First-principles data

We ran DFT-PBE on Cl2KNa [R-3m, rhombohedral] (on the lattice of NaAgCl2) and found that its minimum optical phonon frequency ω_min at the Γ point (imaginary modes negative) is 160.0 1/cm, its orientationally averaged electronic relative permittivity ε_r,∞ is 2.595, its zero-frequency electronic refractive index (directional average) is 1.611 and its Δn (n_e − n_o) is 0.006.

We ran r²SCAN+D3(BJ) on InGa4AlP6 [R3] and found that its minimum optical phonon frequency ω_min at the Γ point (imaginary modes negative) is 74.17 1/cm, its orientationally averaged electronic relative permittivity ε_r,∞ is 8.929 and its zero-frequency electronic refractive index (directional average) is 2.988.

When N4NbTi2Zr [Cmmm, orthorhombic] is calculated with PET-MAD-S 1.6 (machine-learned potential), the minimum optical phonon frequency ω_min at the Γ point (imaginary modes negative) is -162.1 1/cm.

When KS2Y [R-3m, rhombohedral] is calculated with CHGNet 0.3.0+D3(BJ) (machine-learned potential), the minimum optical phonon frequency ω_min at the Γ point (imaginary modes negative) is 87.02 1/cm.

We ran DFT (r2SCAN) on YGa2 [P6/mmm] and found that its minimum optical phonon frequency ω_min at the Γ point (imaginary modes negative) is 52.77 1/cm.

When In6PAs4Sb [R3] is calculated with MACE-MPA-0 (machine-learned potential), the minimum optical phonon frequency ω_min at the Γ point (imaginary modes negative) is 45.06 1/cm.

We ran DFT-PBE on HfN2W [P-6m2, hexagonal] and found that its minimum optical phonon frequency ω_min at the Γ point (imaginary modes negative) is 122.3 1/cm.

We ran MACE-MPA-0 (machine-learned potential) on Pb2SSe [P4/mmm] (-1% uniaxial strain along [001]) and found that its minimum optical phonon frequency ω_min at the Γ point (imaginary modes negative) is -48.61 1/cm.

When SiGe [Cm] is calculated with MACE-MPA-0 (machine-learned potential), the minimum optical phonon frequency ω_min at the Γ point (imaginary modes negative) is 100.3 1/cm.

We ran DFT-PBEsol on BeNaSb [P6_3/mmc, hexagonal] (-2.4% biaxial strain in the (0001) plane) and found that its minimum optical phonon frequency ω_min at the Γ point (imaginary modes negative) is 48.97 1/cm.

When Cs2O4SiSn [P-3m1, trigonal] is calculated with MACE-MPA-0 (machine-learned potential), the minimum optical phonon frequency ω_min at the Γ point (imaginary modes negative) is -344.3 1/cm.

We ran rigid-ion Morse (force field) on lithium oxide [Fm-3m, cubic] (+2% biaxial strain in the (111) plane, other dimensions held) and found that its minimum optical phonon frequency ω_min at the Γ point (imaginary modes negative) is 439.4 1/cm.

We ran DFT-PBEsol on TaAs2 [C2/m] (+0.8% biaxial strain in the (010) plane) and found that its minimum optical phonon frequency ω_min at the Γ point (imaginary modes negative) is 120.9 1/cm.

When CuAu-ordered AlAs2Ga [P-4m2, tetragonal] (+1% uniaxial strain along [001]) is calculated with DFT (LDA), the minimum optical phonon frequency ω_min at the Γ point (imaginary modes negative) is 85.05 1/cm.

We ran DFT (r2SCAN) on cobalt aluminate [Fd-3m, cubic] and found that its minimum optical phonon frequency ω_min at the Γ point (imaginary modes negative) is 200.7 1/cm.

When hcp Li [P63/mmc] is calculated with PET-MAD-S 1.6 (machine-learned potential), the minimum optical phonon frequency ω_min at the Γ point (imaginary modes negative) is 126.7 1/cm.